DFT results

We ran DFT-r2SCAN on Lu₂Ni₁₂As₇ (P6̄, No. 174) and found that its nearest-neighbour Ni–As distance is 2.25 Å and its nearest-neighbour Lu–As distance is 2.92 Å.